First-principles data

With r²SCAN, we obtain for a Zn atom (bonded to 4 O; 3.98 Å from the defect) at an O vacancy holding one H (charge +1; as H on metal; the missing O was bonded to 4 Zn; nearest metals Zn at 1.9 Å, Zn at 2.0 Å, Zn at 2.1 Å, Zn at 2.7 Å and Zn at 3.4 Å) in amorphous In-Zn oxide (In:Zn = 1:3) (remark: not checked against measurements; a learned potential made the glass; without the cell's charged background, about 0.2 eV higher per unit of positive charge; with the core hole its sign may differ) an initial-state ΔBE(Zn 1s) vs. the Zn mean in the defect-free film of -0.14 eV and a Zn 1s binding energy shift in the initial-state approximation, relative to the same atom without the defect of 0.09 eV.

Calculations on a Zn atom (bonded to 4 O; 2.98 Å from the defect) at interstitial H (charge -1; as a hydroxyl; nearest metals Zn at 2.4 Å, Zn at 2.5 Å, Zn at 2.6 Å, Zn at 2.6 Å and Zn at 2.8 Å) in amorphous gallium-zinc oxide (1:5 Ga:Zn) with r²SCAN (remark: not checked against measurements; a learned potential made the glass; it may ionize in a larger cell; metals trap two of the electrons, and in HSE06 such forms are almost never as stable as charge +1; includes a lasting rearrangement of the glass; without the cell's charged background, about 0.2 eV higher per unit of positive charge; with the core hole its sign may differ) yield an initial-state ΔBE(Zn 1s) vs. the Zn mean in the defect-free film of 0.47 eV and a Zn 1s binding energy shift in the initial-state approximation, relative to the same atom without the defect of 0.14 eV.

With r²SCAN, we obtain for a Zn atom (bonded to 4 O; 2.61 Å from the defect) at an O vacancy holding two H (charge +2; as one H on metal and a hydroxyl; the missing O was bonded to 2 Ga and 1 Zn; nearest metals Ga at 1.8 Å, Zn at 2.2 Å, Ga at 2.9 Å, Zn at 3.1 Å and Ga at 3.2 Å) in amorphous gallium-zinc oxide (1:1 Ga:Zn) (remark: not checked against measurements; a learned potential made the glass; without the cell's charged background, about 0.2 eV higher per unit of positive charge; with the core hole its sign may differ) an initial-state ΔBE(Zn 1s) vs. the Zn mean in the defect-free film of -0.18 eV and a Zn 1s binding energy shift in the initial-state approximation, relative to the same atom without the defect of 0.16 eV.

With r²SCAN, we obtain for a Zn atom (bonded to 4 O; 3.33 Å from the defect) at an O vacancy with one H 4.1 Å away (charge -1; as H on metal; the missing O was bonded to 2 In and 2 Zn; the metals nearest to the vacant site are Zn at 1.6 Å, In at 1.8 Å, In at 2.5 Å, In at 3.1 Å and Zn at 3.3 Å) in amorphous indium-zinc oxide (1:1 In:Zn) (remark: not checked against measurements; a learned potential made the glass; metals trap two of the electrons, and in HSE06 such forms are almost never as stable as charge +1; without the cell's charged background, about 0.2 eV higher per unit of positive charge; with the core hole its sign may differ) an initial-state ΔBE(Zn 1s) vs. the Zn mean in the defect-free film of 0.26 eV and a Zn 1s binding energy shift in the initial-state approximation, relative to the same atom without the defect of -0.03 eV.

Calculations on a Zn atom (with a share of the trapped electrons; neighbours O at 2.01, 2.01 and 2.04 Å; nearest metal Zn at 2.60 Å; 1.99 Å from the defect) at an O vacancy (charge 0; the missing O was bonded to 1 In and 3 Zn; nearest metals Zn at 1.7 Å, Zn at 1.9 Å, Zn at 2.0 Å, In at 2.6 Å and Zn at 3.1 Å) in amorphous In-Zn oxide (In:Zn = 1:5) with r²SCAN (remark: not checked against measurements; a learned potential made the glass; it may ionize in a larger cell; with the core hole its sign may differ) yield an initial-state ΔBE(Zn 1s) vs. the Zn mean in the defect-free film of 0.44 eV and a Zn 1s binding energy shift in the initial-state approximation, relative to the same atom without the defect of 0.48 eV.

Calculations on a Zn atom (bonded to 4 O; 3.17 Å from the defect) at interstitial H (charge -1; as H on metal; nearest metals Zn at 1.9 Å, In at 1.9 Å, Zn at 1.9 Å, Zn at 3.2 Å and Zn at 3.2 Å) in amorphous In-Zn oxide (In:Zn = 1:2) with r²SCAN (remark: not checked against measurements; a learned potential made the glass; usually not the lowest form at this charge; includes a lasting rearrangement of the glass; without the cell's charged background, about 0.2 eV higher per unit of positive charge; with the core hole its sign may differ) yield an initial-state ΔBE(Zn 1s) vs. the Zn mean in the defect-free film of 0.13 eV and a Zn 1s binding energy shift in the initial-state approximation, relative to the same atom without the defect of 0.06 eV.

With r²SCAN, we obtain for a Zn atom (bonded to 4 O; 2.99 Å from the defect) at an O vacancy holding one H (charge +1; as H on metal; the missing O was bonded to 3 In and 1 Ga; nearest metals Ga at 1.9 Å, In at 2.2 Å, In at 2.3 Å, In at 2.7 Å and Zn at 3.0 Å) in amorphous In-Ga-Zn-O (In:Ga:Zn = 3:1:2) (remark: not checked against measurements; a learned potential made the glass; without the cell's charged background, about 0.2 eV higher per unit of positive charge; with the core hole its sign may differ) an initial-state ΔBE(Zn 1s) vs. the Zn mean in the defect-free film of 0.28 eV and a Zn 1s binding energy shift in the initial-state approximation, relative to the same atom without the defect of 0.14 eV.

With r²SCAN, we obtain for a Zn atom (bonded to 5 O; 3.91 Å from the defect) at an O vacancy holding one H (charge -1; as H on metal; the missing O was bonded to 2 In, 1 Ga and 1 Zn; nearest metals Zn at 1.8 Å, Ga at 2.0 Å, In at 2.2 Å, In at 2.6 Å and In at 3.3 Å) in amorphous In-Ga-Zn-O (In:Ga:Zn = 3:2:1) (remark: not checked against measurements; a learned potential made the glass; it may ionize in a larger cell; metals trap two of the electrons, and in HSE06 such forms are almost never as stable as charge +1; includes a lasting rearrangement of the glass; without the cell's charged background, about 0.2 eV higher per unit of positive charge; with the core hole its sign may differ) an initial-state ΔBE(Zn 1s) vs. the Zn mean in the defect-free film of -0.27 eV and a Zn 1s binding energy shift in the initial-state approximation, relative to the same atom without the defect of 0.07 eV.

With r²SCAN, we obtain for a Zn atom (bonded to 4 O; 3.67 Å from the defect) at an O vacancy (charge +2; the missing O was bonded to 1 In, 1 Ga and 2 Zn; nearest metals Ga at 2.1 Å, Zn at 2.4 Å, In at 2.6 Å, Zn at 2.8 Å and In at 3.1 Å) in amorphous In-Ga-Zn-O (In:Ga:Zn = 2:1:2) (remark: not checked against measurements; a learned potential made the glass; includes a lasting rearrangement of the glass; without the cell's charged background, about 0.2 eV higher per unit of positive charge; with the core hole its sign may differ) an initial-state ΔBE(Zn 1s) vs. the Zn mean in the defect-free film of 0.53 eV and a Zn 1s binding energy shift in the initial-state approximation, relative to the same atom without the defect of 0.33 eV.

Calculations on a Zn atom (neighbours O at 1.89, 1.95, 1.95 and 2.02 Å; nearest metal Zn at 2.75 Å) in amorphous gallium-zinc oxide (1:2 Ga:Zn) (defect-free, melt-quenched sample 7) with r²SCAN (remark: not checked against measurements; a learned potential made the glass) yield an initial-state ΔBE(Zn 1s) vs. the Zn mean in the defect-free film of 0.27 eV.

With r²SCAN, we obtain for a Zn atom (bonded to 4 O; 3.42 Å from the defect) at interstitial H (charge -1; as a hydroxyl; nearest metals Ga at 2.4 Å, In at 2.6 Å, In at 2.7 Å, In at 2.7 Å and In at 3.2 Å) in amorphous In-Ga-Zn oxide (In:Ga:Zn = 10:1:1) (remark: not checked against measurements; a learned potential made the glass; metals trap two of the electrons, and in HSE06 such forms are almost never as stable as charge +1; includes a lasting rearrangement of the glass; without the cell's charged background, about 0.2 eV higher per unit of positive charge; with the core hole its sign may differ) an initial-state ΔBE(Zn 1s) vs. the Zn mean in the defect-free film of 0.71 eV and a Zn 1s binding energy shift in the initial-state approximation, relative to the same atom without the defect of 0.78 eV.

Calculations on a Zn atom (bonded to 4 O; 2.38 Å from the defect) at an O vacancy (charge 0; the missing O was bonded to 2 Ga and 1 Zn; nearest metals Ga at 1.4 Å, Ga at 1.6 Å, Zn at 2.4 Å, Ga at 3.1 Å and Ga at 3.3 Å) in amorphous gallium-zinc oxide (2:1 Ga:Zn) with r²SCAN (remark: not checked against measurements; a learned potential made the glass; with the core hole its sign may differ) yield an initial-state ΔBE(Zn 1s) vs. the Zn mean in the defect-free film of 0.52 eV and a Zn 1s binding energy shift in the initial-state approximation, relative to the same atom without the defect of 0.21 eV.

Calculations on a Zn atom (bonded to 5 O; 3.33 Å from the defect) at an O vacancy (charge +2; the missing O was bonded to 1 In, 1 Ga and 2 Zn; nearest metals Zn at 2.1 Å, Zn at 2.3 Å, In at 2.4 Å, Ga at 2.4 Å and Zn at 3.3 Å) in amorphous In-Ga-Zn oxide (In:Ga:Zn = 2:1:3) with r²SCAN (remark: not checked against measurements; a learned potential made the glass; without the cell's charged background, about 0.2 eV higher per unit of positive charge; with the core hole its sign may differ) yield an initial-state ΔBE(Zn 1s) vs. the Zn mean in the defect-free film of -0.22 eV and a Zn 1s binding energy shift in the initial-state approximation, relative to the same atom without the defect of 0.06 eV.

With r²SCAN, we obtain for a Zn atom (neighbours O at 1.96, 1.98 and 1.99 Å; H at 1.64 Å; nearest metal Zn at 2.97 Å; 1.64 Å from the defect) at interstitial H (charge -1; as H on metal; nearest metals Zn at 1.6 Å, Zn at 1.7 Å, Ga at 3.0 Å, Ga at 3.1 Å and Zn at 3.6 Å) in amorphous In-Ga-Zn-O (In:Ga:Zn = 1:1:4) (remark: not checked against measurements; a learned potential made the glass; usually not the lowest form at this charge; without the cell's charged background, about 0.2 eV higher per unit of positive charge; with the core hole its sign may differ) an initial-state ΔBE(Zn 1s) vs. the Zn mean in the defect-free film of 0.22 eV and a Zn 1s binding energy shift in the initial-state approximation, relative to the same atom without the defect of 0.25 eV.

With r²SCAN, we obtain for a Zn atom (bonded to 4 O; 2.51 Å from the defect) at an O vacancy (charge +2; the missing O was bonded to 1 Ga and 3 Zn; nearest metals Zn at 2.2 Å, Ga at 2.3 Å, Zn at 2.5 Å, Zn at 2.6 Å and Ga at 3.1 Å) in amorphous In-Ga-Zn-O (In:Ga:Zn = 1:3:6) (remark: not checked against measurements; a learned potential made the glass; includes a lasting rearrangement of the glass; without the cell's charged background, about 0.2 eV higher per unit of positive charge; with the core hole its sign may differ) an initial-state ΔBE(Zn 1s) vs. the Zn mean in the defect-free film of -0.01 eV and a Zn 1s binding energy shift in the initial-state approximation, relative to the same atom without the defect of -0.05 eV.

Calculations on a Zn atom (bonded to 4 O and 1 H; to 4 O without the defect; 2.17 Å from the defect) at an O vacancy with one H 2.4 Å away (charge -1; as H on metal; the missing O was bonded to 1 In and 2 Zn; the metals nearest to the vacant site are Zn at 1.5 Å, Zn at 1.6 Å, In at 2.4 Å, Zn at 2.8 Å and Zn at 2.9 Å) in amorphous In-Ga-Zn-O (In:Ga:Zn = 5:1:6) with r²SCAN (remark: not checked against measurements; a learned potential made the glass; it may ionize in a larger cell; metals trap two of the electrons, and in HSE06 such forms are almost never as stable as charge +1; without the cell's charged background, about 0.2 eV higher per unit of positive charge; with the core hole its sign may differ) yield an initial-state ΔBE(Zn 1s) vs. the Zn mean in the defect-free film of -0.18 eV and a Zn 1s binding energy shift in the initial-state approximation, relative to the same atom without the defect of -0.14 eV.

Calculations on a Zn atom (bonded to 4 O; 3.96 Å from the defect) at an O vacancy (charge +2; the missing O was bonded to 3 In; nearest metals In at 2.2 Å, In at 2.4 Å, In at 2.7 Å, Zn at 2.9 Å and In at 3.4 Å) in amorphous indium-zinc oxide (5:1 In:Zn) with r²SCAN (remark: not checked against measurements; a learned potential made the glass; without the cell's charged background, about 0.2 eV higher per unit of positive charge; with the core hole its sign may differ) yield an initial-state ΔBE(Zn 1s) vs. the Zn mean in the defect-free film of -0.02 eV and a Zn 1s binding energy shift in the initial-state approximation, relative to the same atom without the defect of 0.43 eV.

Calculations on a Zn atom (bonded to 4 O; 3.83 Å from the defect) at an O vacancy holding two H (charge 0; as two H on metals; the missing O was bonded to 1 Ga and 3 Zn; nearest metals Zn at 1.7 Å, Zn at 2.0 Å, Ga at 2.3 Å, Zn at 2.9 Å and Ga at 3.2 Å) in amorphous In-Ga-Zn-O (In:Ga:Zn = 1:3:2) with r²SCAN (remark: not checked against measurements; a learned potential made the glass; with the core hole its sign may differ) yield an initial-state ΔBE(Zn 1s) vs. the Zn mean in the defect-free film of 0.12 eV and a Zn 1s binding energy shift in the initial-state approximation, relative to the same atom without the defect of -0.06 eV.